Simulation summary

At the DFT-PBEsol level, a (001) film of NdTe (about 10 Å thick, with La for the outermost Nd) shows a DOS spin polarization near EF of 69.49 % and a maximum spin magnetic moment on a single atom of 3.474 μB.
At the DFT-r2SCAN level, a neutral Bi-on-Y antisite (Bi_Y) (11-fold site) in Bi2CuY6 in P31m (cell size N_atoms = 27) shows a DOS spin polarization near EF of 18.52 %.
At the DFT-r2SCAN level, an O substitutional on F (O_F) in ordered Hf0.5Ti0.5F3 in Fm-3m (on 1 of 24 sublattice sites) shows a DOS spin polarization near EF of 99.51 % and a total spin moment ms of the cell of 7 μB.
At the r2SCAN+rVV10 level, a (110) slab of Co2NiY3 in P4/mmm (slab thickness = 4.7 Å) shows a DOS spin polarization near EF of 2.38 % and a maximum spin magnetic moment on a single atom of 1.472 μB.
According to DFT-HSE06, a (0001) slab of EuHg3 in P6_3/mmc (slab thickness = 5.0 Å) (remark: not the ground state; doubtful) has a DOS spin polarization near EF of 23.52 %.
At the DFT-PBEsol level, a (311) slab of L12 FePd3 (slab thickness = 4.6 Å) (remark: doubtful) shows a DOS spin polarization near EF of -42.90 %.
At the DFT-HSE06 level, a (110) slab of CoFe2NiPt2 in P4mm (slab thickness = 7.5 Å) (remark: doubtful) shows a DOS spin polarization near EF of -20.00 %.
At the DFT (LDA) level, Hf2MnO3 in P-62c (remark: doubtful) shows a DOS spin polarization near EF of 53.27 %.
According to DFT-HSE06, a (110) slab of FeHf3Rh2 in P4/mmm (slab thickness = 8.8 Å) has a DOS spin polarization near EF of 8.46 %.
According to DFT-PBEsol, Ni4ZnO5 in C2/m (remark: not the ground state; doubtful) has a DOS spin polarization near EF of -2.36 %.
According to HISS, a (001) slab of MnPt2Zn8 in Immm (slab thickness = 10.5 Å) (remark: not the ground state; doubtful) has a DOS spin polarization near EF of -17.56 %.
At the BEEF-vdW level, a (110) slab of CeIn4Pd in Cmcm (slab thickness = 4.4 Å) (remark: doubtful: differences from other cells or methods may come from unequal k-meshes, smearings or other settings) shows a DOS spin polarization near EF of 72.26 %.